Relaxed structures from a DFT study of Ti substituting for Hf at the (110) twin boundary in monoclinic HfO2

They can include metastable forms and reference structures, such as a clean host or a free molecule. Learned potentials proposed many of the starting structures, and made any amorphous part.

A periodic cell (107 Hf, 216 O and 1 Ti atoms), relaxed in r2SCAN:
324
Lattice="9.7484 7.2311 0 -6.1364 7.2311 0 0 0 32.7046" pbc="T T T"
O -1.841 4.468 0.058
O 3.454 4.467 0.058
Hf -3.922 6.693 0.142
Hf 1.372 6.693 0.142
Hf 6.667 6.693 0.142
O -2.283 8.103 0.076
O 3.011 8.104 0.076
O 8.306 8.103 0.076
O 2.613 11.698 0.058
O 1.165 1.145 0.421
O 0.323 8.376 0.422
O 5.618 8.376 0.421
O -0.121 6.246 1.781
O 5.174 6.246 1.78
O -2.781 6.312 1.803
O 2.514 6.312 1.802
O 7.809 6.312 1.802
O 4.333 13.477 1.78
Hf -0.436 0.781 1.892
O 2.297 3.241 1.945
Hf -1.278 8.012 1.893
Hf 4.017 8.012 1.892
O 1.456 10.473 1.945
O 6.751 10.473 1.945
Hf -1.393 4.581 2.116
Hf 3.902 4.581 2.116
Hf 3.061 11.812 2.116
O -0.319 2.851 2.168
O -1.161 10.082 2.168
O 4.134 10.083 2.168
O 1.172 1.038 3.296
O 0.33 8.27 3.296
O 5.625 8.27 3.296
Hf -3.989 6.516 3.521
Hf 1.305 6.516 3.52
Hf 6.6 6.515 3.519
Hf 1.269 3.049 3.684
O -2.287 7.805 3.729
O 3.007 7.806 3.727
O 8.302 7.805 3.727
Hf 0.427 10.28 3.684
Hf 5.722 10.28 3.684
O -2.575 4.766 3.912
O 0.056 4.784 3.875
O 2.72 4.766 3.912
O 5.35 4.784 3.874
O 1.879 11.997 3.912
O 4.509 12.015 3.874
O 2.535 2.632 5.336
O 1.694 9.864 5.335
O 6.989 9.864 5.336
O -0.113 2.583 5.37
O -0.955 9.815 5.369
O 4.341 9.816 5.37
O -3.91 6.882 5.524
O 1.385 6.882 5.523
O 6.681 6.882 5.522
Hf -1.319 4.349 5.587
Hf 3.976 4.349 5.586
Hf 3.135 11.581 5.587
Hf 3.081 8.14 5.749
Hf 8.376 8.14 5.749
Hf -2.214 8.14 5.753
O -1.269 6.359 6.02
O 4.026 6.36 6.019
O 3.185 13.591 6.021
O 0.398 4.597 6.835
O 5.694 4.598 6.832
O 4.853 11.829 6.835
Hf 1.328 2.809 7.106
Hf 0.486 10.04 7.105
Hf 5.782 10.041 7.105
Hf -4.864 6.604 7.302
Hf 0.429 6.604 7.299
Hf 5.725 6.604 7.298
O -2.247 4.046 7.378
O 3.047 4.045 7.377
O 2.207 11.277 7.377
O 0.058 1.139 7.503
O -3.432 8.323 7.546
O 1.863 8.323 7.543
O 7.158 8.325 7.543
O -0.784 8.37 7.502
O 4.511 8.371 7.501
O -0.95 6.122 8.998
O 4.345 6.125 8.993
O -3.598 6.17 8.96
O 1.697 6.165 8.954
O 6.994 6.168 8.952
O 3.507 13.356 8.999
O 1.358 3.209 9.121
O 0.518 10.446 9.117
O 5.813 10.443 9.121
Hf -2.167 7.888 9.204
Hf 3.131 7.888 9.194
Hf 8.427 7.888 9.194
Hf -2.217 4.45 9.391
Hf 3.076 4.449 9.388
Hf 2.237 11.683 9.389
O -1.285 2.664 9.663
O -2.127 9.896 9.657
O 3.167 9.896 9.662
O 0.366 0.898 10.496
O -0.47 8.13 10.487
O 4.819 8.13 10.492
Hf 0.478 6.351 10.744
Hf 5.775 6.351 10.744
Hf -4.807 6.359 10.755
Hf 0.428 2.91 10.914
Hf -0.413 10.145 10.906
Hf 4.881 10.145 10.909
O -3.122 7.622 10.981
O 2.166 7.617 10.965
O 7.459 7.625 10.965
O -0.777 4.676 11.128
O 4.517 4.679 11.121
O 3.681 11.91 11.131
O -3.426 4.63 11.16
O 1.867 4.619 11.159
O 1.03 11.862 11.155
O -0.95 2.5 12.634
O 1.678 2.486 12.602
O -1.79 9.73 12.613
O 0.842 9.731 12.581
O 3.505 9.72 12.627
O 6.133 9.735 12.588
Hf -2.17 4.221 12.812
Hf 3.126 4.213 12.808
O -4.717 6.686 12.789
O 0.575 6.66 12.773
O 5.872 6.657 12.772
Hf 2.288 11.45 12.812
Hf -3.025 7.986 13.001
Hf 2.268 7.973 12.964
Hf 7.562 7.973 12.965
O -2.041 6.225 13.177
O 3.257 6.223 13.172
O 2.417 13.461 13.179
Hf 0.496 2.696 14.398
O -0.644 4.402 14.429
O 4.668 4.383 14.398
Hf -0.341 9.908 14.378
Hf 4.954 9.914 14.38
O 3.835 11.628 14.384
O -3.246 4.089 14.531
O 2.065 4.065 14.53
O 1.222 11.301 14.534
Hf -0.458 6.505 14.593
Hf 4.843 6.469 14.599
Hf 4.019 13.716 14.602
O -0.748 1.01 14.7
O -4.198 8.186 14.746
O -1.598 8.247 14.668
O 1.061 8.19 14.666
O 3.697 8.233 14.7
O 6.355 8.189 14.668
O 3.225 6.103 16.057
O -2.119 6.223 16.075
O 2.415 13.364 16.073
Ti -3.125 7.751 16.323
Hf 2.2 7.794 16.328
Hf 7.495 7.814 16.327
O 0.975 2.817 16.422
O -4.714 6.427 16.399
O 5.848 6.418 16.407
O 0.512 6.455 16.42
O 0.155 10 16.426
O 5.472 10.005 16.424
Hf 2.671 4.121 16.474
Hf -2.648 4.202 16.471
Hf 1.812 11.417 16.479
O -1.615 2.508 16.768
O -2.489 9.594 16.754
O 2.852 9.727 16.763
O -3.785 4.562 18.134
O -1.159 4.649 18.1
O 1.522 4.57 18.13
O 4.15 4.593 18.091
O 0.675 11.797 18.138
O 3.312 11.866 18.119
Hf -0.002 2.881 18.235
O -3.492 7.579 18.193
Hf -0.839 10.065 18.237
Hf 4.457 10.095 18.235
O 1.745 7.615 18.293
O 7.029 7.619 18.292
Hf -5.165 6.304 18.433
O -0.077 0.813 18.527
Hf 0.126 6.292 18.473
Hf 5.414 6.28 18.459
O 4.359 8.026 18.525
O -0.893 8.034 18.617
O -1.615 2.612 19.627
O -2.479 9.822 19.612
O 2.838 9.835 19.629
Hf -2.585 4.362 19.855
Hf 2.713 4.359 19.852
Hf 1.875 11.598 19.858
Hf -2.538 7.82 20.006
Hf 2.759 7.826 20.029
Hf 8.05 7.83 20.029
O 0.995 3.097 20.07
O 0.152 10.327 20.069
O 5.455 10.315 20.07
O -3.997 6.137 20.226
O -1.332 6.07 20.226
O 3.971 6.077 20.198
O 3.121 13.327 20.212
O 1.309 6.104 20.266
O 6.597 6.109 20.258
O -0.324 1.069 21.708
O -3.816 8.246 21.667
O 1.478 8.249 21.672
O 6.778 8.248 21.672
O -1.173 8.293 21.7
O 4.133 8.291 21.706
O -2.665 3.997 21.859
O 2.643 3.982 21.855
Hf -5.255 6.534 21.917
Hf 0.039 6.529 21.925
Hf 5.339 6.526 21.926
O 1.793 11.22 21.859
Hf 0.937 2.741 22.089
Hf 0.092 9.968 22.086
Hf 5.388 9.972 22.09
O -0.002 4.522 22.373
O 5.291 4.521 22.37
O 4.446 11.756 22.357
O -1.682 6.281 23.171
O 3.608 6.278 23.16
O 2.771 13.514 23.163
Hf -2.612 8.069 23.437
Hf 2.684 8.07 23.444
Hf 7.981 8.071 23.445
Hf -1.712 4.277 23.638
Hf 3.583 4.275 23.637
Hf 2.741 11.509 23.635
O -4.334 6.839 23.713
O 0.961 6.842 23.718
O 6.256 6.841 23.717
O -0.498 2.508 23.841
O -1.339 9.737 23.836
O 3.956 9.742 23.835
O 2.15 2.556 23.883
O 1.31 9.787 23.883
O 6.604 9.787 23.882
O -2.984 4.713 25.29
O 2.31 4.713 25.29
O -0.337 4.759 25.336
O 4.958 4.759 25.333
O 1.469 11.946 25.288
O 4.117 11.99 25.332
Hf 0.878 2.993 25.532
O -2.64 7.663 25.454
O 2.657 7.662 25.455
O 7.95 7.662 25.457
Hf 0.037 10.223 25.531
Hf 5.331 10.224 25.533
Hf -4.362 6.432 25.725
Hf 0.932 6.43 25.728
Hf 6.227 6.43 25.729
O 0.845 0.987 26.003
O 0.005 8.218 26.005
O 5.3 8.218 26.003
O -0.821 2.749 26.819
O -1.662 9.98 26.817
O 3.632 9.98 26.817
Hf -1.769 4.529 27.084
Hf 3.526 4.529 27.083
Hf 2.685 11.761 27.082
Hf -1.717 7.969 27.246
Hf 3.579 7.969 27.248
Hf 8.874 7.969 27.248
O 1.833 3.268 27.309
O 0.992 10.5 27.307
O 6.287 10.499 27.309
O -0.512 6.205 27.465
O 4.784 6.204 27.465
O -3.158 6.253 27.497
O 2.137 6.253 27.498
O 7.432 6.253 27.498
O 3.942 13.435 27.464
O -2.973 8.382 28.924
O 2.322 8.382 28.924
O 7.617 8.382 28.925
O 0.498 1.167 28.963
O -0.344 8.399 28.963
O 4.951 8.398 28.963
O -1.853 4.203 29.108
O 3.442 4.203 29.108
Hf -4.424 6.667 29.149
Hf 0.87 6.667 29.149
Hf 6.165 6.667 29.15
O 2.601 11.434 29.107
Hf 1.743 2.906 29.309
Hf 0.901 10.137 29.308
Hf 6.196 10.137 29.309
O 0.762 4.657 29.532
O 6.057 4.657 29.532
O 5.216 11.888 29.532
O -0.709 6.476 30.692
O 4.586 6.476 30.692
Hf -1.798 8.199 30.723
Hf 3.497 8.199 30.723
Hf 8.792 8.198 30.724
O 3.744 13.707 30.691
Hf -0.841 4.399 30.943
Hf 4.454 4.399 30.943
O -3.391 6.848 30.888
O 1.904 6.848 30.888
O 7.199 6.847 30.888
Hf 3.612 11.63 30.942
O 0.314 2.635 31.049
O 2.949 2.698 31.021
O -0.528 9.866 31.049
O 2.108 9.929 31.021
O 4.767 9.866 31.049
O 7.403 9.929 31.021
O 0.764 4.757 32.408
O 6.059 4.757 32.408
O 5.218 11.988 32.408
Hf 1.807 3.071 32.683
Hf 0.966 10.302 32.682
Hf 6.26 10.302 32.683

A periodic cell (108 Hf and 216 O atoms), relaxed in r2SCAN:
324
Lattice="9.7484 7.2311 0 -6.1364 7.2311 0 0 0 32.7046" pbc="T T T"
O -1.852 4.475 0.055
O 3.443 4.475 0.055
Hf -3.918 6.686 0.143
Hf 1.377 6.686 0.143
Hf 6.672 6.686 0.143
O -2.278 8.095 0.074
O 3.017 8.095 0.074
O 8.312 8.095 0.074
O 2.601 11.706 0.055
O 1.171 1.138 0.418
O 0.33 8.37 0.418
O 5.625 8.37 0.418
O -0.116 6.246 1.78
O 5.178 6.246 1.78
O -2.776 6.309 1.803
O 2.519 6.309 1.803
O 7.814 6.309 1.803
O 4.337 13.477 1.78
Hf -0.43 0.78 1.888
O 2.317 3.227 1.944
Hf -1.272 8.011 1.888
Hf 4.023 8.011 1.888
O 1.476 10.458 1.944
O 6.771 10.458 1.944
O -0.299 2.854 2.148
Hf -1.384 4.579 2.11
Hf 3.911 4.579 2.11
O -1.14 10.086 2.148
O 4.154 10.086 2.148
Hf 3.069 11.81 2.11
O 1.175 1.037 3.296
O 0.333 8.268 3.296
O 5.628 8.268 3.296
Hf -3.983 6.516 3.517
Hf 1.312 6.516 3.517
Hf 6.607 6.516 3.517
Hf 1.28 3.047 3.679
O -2.283 7.811 3.721
O 3.011 7.811 3.721
O 8.306 7.811 3.721
Hf 0.439 10.278 3.679
Hf 5.734 10.278 3.679
O -2.564 4.764 3.906
O 0.066 4.78 3.868
O 2.731 4.764 3.906
O 5.361 4.78 3.868
O 1.89 11.995 3.906
O 4.52 12.011 3.868
O 2.546 2.632 5.33
O 1.705 9.863 5.33
O 7 9.863 5.33
O -0.102 2.584 5.363
O -0.944 9.815 5.363
O 4.351 9.815 5.363
O -3.895 6.879 5.519
O 1.4 6.879 5.519
O 6.695 6.879 5.519
Hf -1.308 4.349 5.58
Hf 3.987 4.349 5.58
Hf 3.146 11.58 5.58
Hf -2.202 8.14 5.744
Hf 3.093 8.14 5.744
Hf 8.388 8.14 5.744
O -1.254 6.36 6.01
O 4.041 6.36 6.01
O 3.199 13.591 6.01
O 0.411 4.597 6.826
O 5.706 4.597 6.826
O 4.864 11.829 6.826
Hf 1.34 2.81 7.099
Hf 0.498 10.041 7.099
Hf 5.793 10.041 7.099
Hf -4.851 6.603 7.293
Hf 0.443 6.603 7.293
Hf 5.738 6.603 7.293
O -2.234 4.045 7.37
O 3.06 4.045 7.37
O 2.219 11.276 7.37
O 0.07 1.139 7.493
O -3.419 8.324 7.537
O 1.876 8.324 7.537
O 7.171 8.324 7.537
O -0.771 8.37 7.493
O 4.524 8.37 7.493
O -3.581 6.167 8.944
O 1.714 6.167 8.944
O 7.008 6.167 8.944
O -0.934 6.121 8.987
O 4.36 6.121 8.987
O 3.519 13.353 8.987
O 1.371 3.215 9.111
O 0.529 10.446 9.111
O 5.824 10.446 9.111
Hf -2.149 7.888 9.187
Hf 3.146 7.888 9.187
Hf 8.441 7.888 9.187
Hf -2.204 4.45 9.382
Hf 3.091 4.45 9.382
Hf 2.25 11.681 9.382
O -1.274 2.663 9.655
O -2.116 9.894 9.655
O 3.179 9.894 9.655
O 0.389 0.899 10.472
O -0.452 8.131 10.472
O 4.843 8.131 10.472
Hf -4.798 6.351 10.737
Hf 0.497 6.351 10.737
Hf 5.791 6.351 10.737
Hf 0.444 2.911 10.901
Hf -0.398 10.142 10.901
Hf 4.897 10.142 10.9
O -3.107 7.613 10.961
O 2.188 7.613 10.961
O 7.483 7.613 10.961
O -0.761 4.676 11.118
O 4.534 4.676 11.117
O 3.692 11.907 11.118
O -3.41 4.628 11.151
O 1.885 4.628 11.151
O 1.043 11.859 11.151
O -0.93 2.481 12.614
O 1.7 2.497 12.575
O -1.772 9.712 12.614
O 0.858 9.728 12.575
O 3.523 9.712 12.614
O 6.153 9.728 12.575
Hf -2.144 4.213 12.801
Hf 3.151 4.213 12.802
O -4.715 6.677 12.76
O 0.58 6.678 12.76
O 5.874 6.678 12.76
Hf 2.309 11.444 12.802
Hf -3.017 7.975 12.963
Hf 2.278 7.975 12.963
Hf 7.572 7.975 12.963
O -2.037 6.224 13.182
O 3.258 6.224 13.182
O 2.417 13.455 13.182
O -0.569 4.404 14.339
O 4.726 4.405 14.338
O 3.885 11.636 14.338
Hf 0.521 2.681 14.372
Hf -0.32 9.913 14.372
Hf 4.974 9.912 14.371
O -3.184 4.036 14.536
O 2.111 4.037 14.536
O 1.269 11.268 14.536
Hf -0.433 6.48 14.592
Hf 4.861 6.48 14.592
Hf 4.02 13.711 14.592
O -0.747 1.014 14.7
O -4.224 8.183 14.675
O -1.589 8.245 14.699
O 1.071 8.183 14.675
O 3.706 8.245 14.7
O 6.366 8.183 14.675
O -2.037 6.123 16.061
O 3.258 6.123 16.061
O 2.417 13.354 16.061
Hf -3.083 7.807 16.336
Hf 2.212 7.807 16.336
Hf 7.507 7.808 16.335
O 0.997 2.781 16.427
O -4.725 6.402 16.407
O 0.57 6.402 16.408
O 5.865 6.402 16.408
O 0.155 10.013 16.426
O 5.45 10.013 16.427
Hf -2.658 4.19 16.495
Hf 2.637 4.19 16.495
Hf 1.795 11.422 16.495
O -1.611 2.507 16.771
O -2.452 9.738 16.771
O 2.843 9.738 16.771
O -1.165 4.63 18.132
O 4.13 4.63 18.132
O 3.289 11.861 18.132
Hf -0.009 2.865 18.241
O -3.8 4.568 18.155
O 1.495 4.568 18.155
Hf -0.851 10.096 18.241
Hf 4.444 10.096 18.241
O 0.653 11.799 18.155
O -3.598 7.649 18.297
O 1.697 7.649 18.297
O 6.992 7.649 18.297
O -0.139 0.791 18.502
Hf -5.192 6.297 18.463
Hf 0.104 6.297 18.463
Hf 5.398 6.297 18.463
O -0.981 8.022 18.502
O 4.314 8.022 18.502
O -1.614 2.609 19.649
O -2.456 9.84 19.649
O 2.839 9.84 19.649
Hf -2.593 4.361 19.869
Hf 2.702 4.361 19.869
Hf 1.86 11.592 19.869
Hf -2.56 7.829 20.032
Hf 2.735 7.829 20.032
Hf 8.029 7.83 20.032
O 1.002 3.066 20.073
O 0.161 10.297 20.073
O 5.456 10.297 20.073
O -1.347 6.096 20.22
O 3.948 6.096 20.22
O 3.107 13.327 20.22
O -4.011 6.112 20.259
O 1.284 6.112 20.259
O 6.579 6.112 20.259
O -0.337 1.062 21.716
O -3.827 8.245 21.682
O 1.468 8.245 21.682
O 6.763 8.245 21.682
O -1.178 8.293 21.716
O 4.117 8.293 21.716
O -2.68 3.997 21.871
O 2.615 3.997 21.871
Hf -5.268 6.527 21.932
Hf 0.027 6.527 21.932
Hf 5.322 6.527 21.932
O 1.773 11.229 21.871
Hf 0.922 2.736 22.096
Hf 0.08 9.968 22.096
Hf 5.375 9.967 22.096
O -0.026 4.517 22.363
O 5.269 4.517 22.363
O 4.428 11.748 22.363
O -1.691 6.279 23.178
O 3.603 6.279 23.178
O 2.762 13.51 23.178
Hf -2.62 8.067 23.451
Hf 2.675 8.067 23.451
Hf 7.97 8.067 23.451
Hf -1.724 4.273 23.645
Hf 3.571 4.273 23.645
Hf 2.729 11.505 23.645
O -4.341 6.832 23.722
O 0.954 6.832 23.722
O 6.249 6.832 23.722
O -0.51 2.507 23.846
O -1.351 9.738 23.846
O 3.944 9.738 23.846
O 2.139 2.552 23.889
O 1.297 9.783 23.889
O 6.592 9.783 23.889
O -2.994 4.71 25.296
O 2.301 4.71 25.296
O -0.346 4.755 25.34
O 4.949 4.755 25.34
O 1.459 11.941 25.296
O 4.107 11.986 25.34
Hf 0.868 2.989 25.539
O -2.651 7.662 25.463
O 2.644 7.662 25.463
O 7.939 7.662 25.463
Hf 0.027 10.22 25.539
Hf 5.322 10.22 25.539
Hf -4.372 6.426 25.734
Hf 0.923 6.426 25.734
Hf 6.218 6.426 25.734
O 0.835 0.983 26.007
O -0.006 8.214 26.007
O 5.289 8.214 26.007
O -0.829 2.746 26.825
O -1.67 9.977 26.825
O 3.625 9.977 26.825
Hf -1.777 4.526 27.089
Hf 3.517 4.526 27.089
Hf 2.676 11.757 27.089
O 1.826 3.263 27.314
Hf -1.724 7.966 27.253
Hf 3.571 7.966 27.253
Hf 8.866 7.966 27.253
O 0.984 10.495 27.314
O 6.279 10.495 27.314
O -3.165 6.249 27.503
O -0.519 6.201 27.47
O 2.13 6.249 27.503
O 4.776 6.201 27.47
O 7.424 6.249 27.503
O 3.934 13.432 27.47
O -2.98 8.38 28.927
O 2.314 8.38 28.927
O 7.609 8.38 28.927
O 0.491 1.164 28.966
O -0.35 8.396 28.966
O 4.945 8.396 28.966
O -1.861 4.199 29.112
O 3.434 4.199 29.112
O 2.592 11.43 29.112
Hf -4.431 6.663 29.154
Hf 0.864 6.663 29.154
Hf 6.158 6.663 29.154
Hf 1.736 2.901 29.315
Hf 0.895 10.133 29.315
Hf 6.189 10.133 29.315
O 0.755 4.652 29.534
O 6.05 4.653 29.534
O 5.209 11.884 29.534
O -0.713 6.472 30.69
O 4.582 6.472 30.69
Hf -1.802 8.195 30.724
Hf 3.493 8.195 30.724
Hf 8.788 8.195 30.724
O 3.74 13.703 30.69
Hf -0.848 4.396 30.945
Hf 4.447 4.396 30.945
O -3.392 6.84 30.888
O 1.903 6.84 30.888
O 7.198 6.84 30.888
Hf 3.605 11.628 30.945
O 2.942 2.693 31.027
O 2.101 9.925 31.027
O 7.396 9.925 31.027
O 0.307 2.632 31.052
O -0.534 9.863 31.052
O 4.76 9.863 31.052
O 0.755 4.753 32.413
O 6.05 4.753 32.413
O 5.208 11.984 32.413
Hf 1.801 3.069 32.688
Hf 0.96 10.3 32.688
Hf 6.254 10.3 32.688

A slab (107 Hf, 216 O and 1 Ti atoms), relaxed in r2SCAN:
324
Lattice="9.7484 7.2311 0 -6.1364 7.2311 0 0 0 44.69" pbc="T T F"
O -2.718 5.874 6.502
O 2.577 5.874 6.502
O 7.872 5.874 6.502
Hf -3.419 7.718 7.151
Hf 1.876 7.718 7.151
Hf 7.171 7.718 7.151
O -1.293 2.354 7.309
O -2.134 9.585 7.309
O 3.161 9.585 7.309
O 1.494 2.413 7.371
Hf -2.542 4.079 7.361
Hf 2.752 4.079 7.361
O -5.164 6.878 7.373
O 0.131 6.878 7.373
O 5.425 6.879 7.373
O 0.653 9.645 7.371
O 5.948 9.645 7.371
Hf 1.911 11.311 7.361
O 1.449 4.516 8.838
O -1.177 4.589 8.809
O 4.118 4.589 8.809
O 0.607 11.747 8.838
O 5.902 11.747 8.838
O 3.277 11.82 8.809
Hf 0.07 2.729 8.884
Hf -0.771 9.96 8.884
Hf 4.523 9.96 8.884
O -3.245 7.281 9.011
O 2.05 7.281 9.011
O 7.345 7.281 9.011
Hf -5.182 6.252 9.26
Hf 0.113 6.252 9.26
Hf 5.408 6.252 9.26
O 0.161 0.858 9.67
O -0.681 8.089 9.67
O 4.614 8.089 9.67
O -1.739 2.521 10.202
O -2.58 9.752 10.202
O 2.715 9.752 10.202
Hf -2.612 4.321 10.634
Hf 2.683 4.321 10.634
Hf 1.842 11.552 10.634
O 0.908 3.199 10.879
Hf -2.485 7.811 10.852
Hf 2.81 7.811 10.852
Hf 8.105 7.811 10.852
O 0.067 10.43 10.879
O 5.362 10.43 10.879
O -1.301 5.999 10.994
O 3.994 5.999 10.994
O 3.152 13.23 10.994
O -3.943 6.091 11.074
O 1.352 6.091 11.074
O 6.647 6.091 11.074
O -3.813 8.251 12.447
O 1.482 8.251 12.447
O 6.777 8.251 12.447
O -0.329 1.058 12.5
O -1.17 8.289 12.499
O 4.125 8.289 12.5
O -2.565 3.886 12.601
O 2.73 3.886 12.601
O 1.888 11.117 12.601
Hf -5.236 6.511 12.701
Hf 0.059 6.511 12.701
Hf 5.354 6.511 12.701
Hf 0.946 2.733 12.859
Hf 0.104 9.964 12.859
Hf 5.399 9.964 12.859
O 0.073 4.538 13.233
O 5.368 4.538 13.233
O 4.526 11.769 13.233
O -1.716 6.257 13.9
O 3.578 6.257 13.899
O 2.737 13.488 13.899
Hf -2.608 8.07 14.232
Hf 2.687 8.07 14.232
Hf 7.981 8.07 14.232
Hf -1.695 4.271 14.425
Hf 3.6 4.271 14.425
Hf 2.758 11.502 14.425
O -4.357 6.878 14.509
O 0.938 6.878 14.509
O 6.233 6.878 14.509
O -0.483 2.496 14.622
O -1.325 9.727 14.622
O 3.97 9.727 14.622
O 2.169 2.56 14.672
O 1.328 9.791 14.672
O 6.623 9.791 14.672
O -2.98 4.72 16.064
O 2.315 4.72 16.064
O -0.337 4.764 16.116
O 4.958 4.764 16.116
O 1.473 11.951 16.064
O 4.117 11.995 16.116
O -2.612 7.64 16.231
O 2.683 7.64 16.231
O 7.978 7.64 16.231
Hf 0.887 2.995 16.309
Hf 0.045 10.226 16.308
Hf 5.34 10.226 16.308
Hf -4.356 6.431 16.511
Hf 0.939 6.431 16.511
Hf 6.234 6.431 16.511
O 0.872 0.997 16.805
O 0.03 8.228 16.805
O 5.325 8.228 16.805
O -0.825 2.748 17.584
O -1.666 9.979 17.584
O 3.629 9.979 17.584
Hf -1.763 4.534 17.863
Hf 3.532 4.534 17.863
Hf 2.69 11.765 17.863
Hf -1.704 7.974 18.03
Hf 3.591 7.974 18.03
Hf 8.886 7.974 18.031
O 1.831 3.286 18.09
O 0.99 10.517 18.09
O 6.285 10.517 18.09
O -0.5 6.206 18.246
O 4.795 6.206 18.246
O 3.954 13.437 18.246
O -3.146 6.257 18.281
O 2.149 6.257 18.281
O 7.444 6.257 18.281
O 0.506 1.175 19.741
O -2.964 8.391 19.701
O -0.335 8.407 19.741
O 2.331 8.391 19.701
O 4.96 8.407 19.741
O 7.626 8.391 19.701
O -1.836 4.2 19.884
O 3.459 4.2 19.884
Hf -4.415 6.674 19.928
Hf 0.88 6.673 19.928
Hf 6.175 6.674 19.928
O 2.617 11.432 19.884
Hf 1.754 2.911 20.09
Hf 0.913 10.143 20.09
Hf 6.208 10.143 20.09
O 0.779 4.665 20.317
O 6.074 4.665 20.317
O 5.233 11.896 20.317
O -0.702 6.48 21.461
O 4.593 6.48 21.46
Hf -1.785 8.207 21.5
Hf 3.509 8.207 21.5
Hf 8.804 8.206 21.5
O 3.752 13.712 21.461
Hf -0.828 4.406 21.721
Hf 4.467 4.406 21.721
O -3.381 6.858 21.665
O 1.914 6.858 21.665
O 7.208 6.858 21.665
Hf 3.625 11.637 21.721
O 0.326 2.641 21.828
O 2.962 2.704 21.803
O -0.515 9.872 21.828
O 2.12 9.936 21.804
O 4.78 9.872 21.828
O 7.415 9.935 21.803
O 0.775 4.765 23.188
O 6.07 4.766 23.188
O 5.228 11.997 23.188
Hf 1.82 3.081 23.463
O -1.831 4.484 23.537
O 3.464 4.484 23.537
Hf 0.979 10.312 23.464
Hf 6.274 10.312 23.463
O 2.622 11.716 23.537
Hf -3.899 6.698 23.625
Hf 1.396 6.698 23.625
Hf 6.691 6.698 23.626
O -2.257 8.104 23.556
O 3.038 8.104 23.555
O 8.333 8.103 23.556
O 1.191 1.151 23.902
O 0.35 8.382 23.901
O 5.645 8.382 23.902
O -2.756 6.318 25.285
O -0.097 6.257 25.26
O 2.539 6.319 25.284
O 5.198 6.257 25.261
O 7.834 6.319 25.287
O 4.356 13.487 25.261
Hf -0.412 0.79 25.373
O 2.333 3.242 25.425
Hf -1.253 8.022 25.372
Hf 4.042 8.022 25.372
O 1.491 10.473 25.426
O 6.786 10.473 25.425
O -0.284 2.864 25.633
Hf -1.367 4.59 25.594
Hf 3.929 4.59 25.595
O -1.125 10.096 25.632
O 4.17 10.095 25.633
Hf 3.086 11.821 25.596
O 1.195 1.048 26.775
O 0.354 8.279 26.775
O 5.649 8.279 26.776
Hf -3.964 6.525 26.996
Hf 1.331 6.526 26.994
Hf 6.626 6.526 26.997
Hf 1.295 3.059 27.159
O -2.264 7.82 27.204
O 3.033 7.82 27.206
O 8.328 7.818 27.208
Hf 0.453 10.291 27.16
Hf 5.748 10.29 27.16
O 0.081 4.792 27.348
O 5.376 4.793 27.349
O 4.534 12.023 27.349
O -2.549 4.771 27.391
O 2.746 4.772 27.391
O 1.904 12.002 27.393
O -0.087 2.592 28.842
O 2.562 2.639 28.813
O -0.928 9.826 28.841
O 4.367 9.823 28.844
O 1.721 9.871 28.816
O 7.015 9.868 28.814
O -3.882 6.895 28.995
O 1.415 6.895 28.992
O 6.707 6.894 28.998
Hf -1.294 4.354 29.067
Hf 4.001 4.356 29.069
Hf 3.159 11.586 29.072
Hf -2.189 8.154 29.231
Hf 3.107 8.152 29.234
Hf 8.399 8.152 29.236
O -1.242 6.369 29.482
O 4.054 6.368 29.49
O 3.211 13.599 29.489
O 0.433 4.609 30.295
O 5.729 4.609 30.3
O 4.888 11.839 30.297
Hf 1.355 2.816 30.572
Hf 0.516 10.049 30.576
Hf 5.808 10.046 30.575
Hf 0.448 6.62 30.749
Hf -4.847 6.617 30.757
Hf 5.744 6.617 30.762
O -2.21 4.039 30.861
O 3.085 4.041 30.863
O 2.246 11.274 30.868
O 0.077 1.15 30.974
O -3.415 8.323 31.027
O 1.882 8.324 31.03
O 7.175 8.32 31.033
O -0.764 8.384 30.966
O 4.53 8.38 30.974
O -0.924 6.124 32.435
O -3.564 6.157 32.418
O 1.735 6.156 32.407
O 7.028 6.158 32.428
O 4.375 6.121 32.453
O 3.534 13.353 32.452
O 1.371 3.235 32.583
O 0.531 10.47 32.587
O 5.82 10.47 32.585
Hf -2.153 7.882 32.699
Hf 3.146 7.879 32.706
Hf 8.438 7.877 32.709
Hf -2.193 4.452 32.887
Hf 3.107 4.453 32.891
Hf 2.264 11.684 32.9
O -1.287 2.65 33.135
O -2.12 9.887 33.13
O 3.17 9.883 33.139
O 0.403 0.896 33.942
O -0.432 8.126 33.921
O 4.866 8.128 33.93
Hf -4.776 6.337 34.143
Hf 0.515 6.331 34.115
Hf 5.815 6.337 34.152
Hf 0.426 2.929 34.331
Hf -0.412 10.156 34.335
Hf 4.881 10.159 34.34
O -0.754 4.688 34.544
O -3.09 7.599 34.478
O 2.216 7.574 34.49
O 7.518 7.582 34.502
O 4.54 4.685 34.575
O 3.697 11.919 34.576
O -3.408 4.602 34.666
O 1.883 4.601 34.662
O 1.042 11.823 34.68
O 1.66 2.412 35.986
O 0.817 9.612 35.985
O 6.119 9.631 35.987
O -0.957 2.534 36.123
O 0.551 6.629 36.149
O -1.806 9.723 36.102
O 3.491 9.73 36.108
O -4.709 6.625 36.183
O 5.865 6.65 36.181
Hf -2.201 4.211 36.416
Hf 3.082 4.172 36.417
Hf 2.231 11.394 36.441
O -2.043 6.237 36.614
Hf -3.073 8.012 36.572
Hf 2.208 7.994 36.584
Hf 7.514 8.024 36.586
O 3.197 6.197 36.695
O 2.344 13.431 36.724
Ti -0.457 6.541 37.63
Hf 0.524 2.631 37.687
Hf -0.339 9.787 37.681
Hf 4.969 9.839 37.682
O 4.77 4.44 37.826
O -0.5 4.598 37.78
Hf 4.849 6.517 37.81
Hf 4.014 13.757 37.811
O 3.907 11.682 37.851
O -3.232 3.844 38.033
O -0.766 0.985 38.121
O 2.076 3.808 38.056
O 0.835 7.996 38.143
O -1.592 8.121 38.074
O 3.672 8.199 38.123
O 1.225 10.975 38.067
O -4.403 8.123 38.177
O 6.185 8.107 38.193
